DFT (r2SCAN) run on a Ge vacancy near the interface of Al2O3 on Ge(001), 4.7 Å into the Ge from interface 1, the upper (001) face of Ge against Al2O3, at a site bonded to 4 Ge (remark: one site in one model; shallow levels aren't counted) finished: charge state stable for all Fermi levels in the Ge band gap = -2 e
DFT (r2SCAN) run on threefold-coordinated Ge defect (bonded to three Ge) to which Cl is added, near the interface of GeO2 on (001)-oriented Ge, depth in Ge = 1.4 Å, relative to interface 2 (remark: one site in one model; shallow levels aren't counted; a lower structure may be missing) finished: charge state stable for all Fermi levels in the Ge band gap = 0.00 e
HISS run on H interstitial near the HfO2–Ge(001) interface, 0.2 Å into the Ge from interface 1, the upper (001) face of Ge against HfO2, bonded to 1 O at charge +1, bonded to 1 O at charge -1 (remark: one site in one model; shallow levels aren't counted; includes a wider rearrangement of the stack) finished: charge state stable for all Fermi levels in the Ge band gap = 1 e